Computed values

According to DFT-LDA, Mn3Ga in P63/mmc has a theoretical bandgap energy of 0.0 eV. In the lab, Mn3Ga (tetragonal DO22, I4/mmm) shows a band gap of 0 eV (a metal, no gap).

At the rVV10 level, WTi3Se5TeS2 in P3m1 shows a density of states within about 0.4 eV of the Fermi energy of 0.399 states/eV per atom and a ΔH_mix relative to WTi3Se5Te3 (P3m1) and WTi3Se5S3 (P3m1) of -7.503 meV atom⁻¹.